Crystal, Case, Method, Remark, BE(N 1s) relative to E_vac of the surface prior to adsorption (single-line experimental calibration) [eV], EB(N 1s) − EB(substrate N 1s) [eV]
bare (0001) face of beta-Si3N4, "surface N atom (bonded to 2 Si, and to C of the adsorbate; 0.2 Å below the adsorbate-free surface's top heavy atom; one of 3 alike) beside intact adsorbed W(CO)6, adsorption density 0.67 nm⁻²", HSE06 ΔSCF on r2SCAN+rVV10 geometries, "its lab check passed, but had no case like this; the surface is metastable, as it has a lower form", 403.46, 0.80